Computed values

At the PBEsol ΔSCF on r2SCAN+rVV10 geometries level, a C atom (in C10H10LaO3; bonded to H and 2 C; C-C 1.38 to 1.49 Å) of the adsorbed product of the step O-La(C5H5)2* + O3 → O-La(C5H5)(C5H5O3)* (earlier: LaCp3 binds at O-H and loses Cp as CpH) on (101) surface of α-cristobalite SiO2 with a single-silanol density of 4.9 nm⁻² (θ = 0.61 nm⁻²) (remark: not checked against measurements; the product may have lower forms; less sure, as electrons probably drifted into a level that the hole pulls down) shows a core-level C 1s binding-energy shift (relative to C bonded to H, 2 C and La in gaseous LaCp3) of -1.00 eV.

At the r2SCAN ΔSCF on r2SCAN+rVV10 geometries level, a C atom (bonded to H and 2 C; one of 4 alike) of intact adsorbed benzotriazole on fluorinated monoclinic HfO2(-111) surface (18.3 F/nm²) (θ = 0.76 nm⁻²) (remark: not checked against measurements; the surface is metastable, as it has a lower form; a bond of the surface opens) shows a core-level C 1s binding-energy shift (relative to C bonded to H and 2 C in gaseous benzotriazole, a mean over 4 such atoms) of 1.08 eV, an initial-state part of the C 1s shift (relative to C bonded to H and 2 C in gaseous benzotriazole, a mean over 4 such atoms) of 2.05 eV and a final-state (screening) part of the C 1s shift (relative to C bonded to H and 2 C in gaseous benzotriazole, a mean over 4 such atoms) of -0.97 eV.